Mo (space group Im$\bar{3}$m, cubic), one hydrogen atom captured by a single vacancy / PBEsol on rescaled r2SCAN geometries (remark: not checked against measurements) / log₁₀(N$_{vac}$/N$_{host}$) for a trapped H fraction of 0.5 at T = 100 °C -16.1 / log₁₀(N$_{vac}$/N$_{host}$) for a trapped H fraction of 0.5 at T = 400 °C -9.3 / log₁₀(N$_{vac}$/N$_{host}$) for a trapped H fraction of 0.5 at T = 800 °C -6.3
Mo$_{3}$Si (space group Pm$\bar{3}$n, cubic), H bound to the Mo vacancy / r2SCAN+rVV10 on rescaled r2SCAN geometries (remark: not checked against measurements) / log₁₀(N$_{vac}$/N$_{host}$) for a trapped H fraction of 0.5 at T = 100 °C -15.8 / log₁₀(N$_{vac}$/N$_{host}$) for a trapped H fraction of 0.5 at T = 400 °C -8.9 / log₁₀(N$_{vac}$/N$_{host}$) for a trapped H fraction of 0.5 at T = 800 °C -5.6
Al (space group Fm$\bar{3}$m, cubic), one hydrogen atom captured by a single vacancy / r2SCAN (remark: not checked against measurements) / log₁₀(N$_{vac}$/N$_{host}$) for a trapped H fraction of 0.5 at T = 100 °C -6.8 / log₁₀(N$_{vac}$/N$_{host}$) for a trapped H fraction of 0.5 at T = 400 °C -3.9 / log₁₀(N$_{vac}$/N$_{host}$) for a trapped H fraction of 0.5 at T = 800 °C -2.6
Ti2AlN (space group P63/mmc), H trapped at a vacancy of Al / RPBE on rescaled r2SCAN geometries (remark: not checked against measurements) / log₁₀(N$_{vac}$/N$_{host}$) for a trapped H fraction of 0.5 at T = 100 °C -15.8 / log₁₀(N$_{vac}$/N$_{host}$) for a trapped H fraction of 0.5 at T = 400 °C -8.8 / log₁₀(N$_{vac}$/N$_{host}$) for a trapped H fraction of 0.5 at T = 800 °C -5.6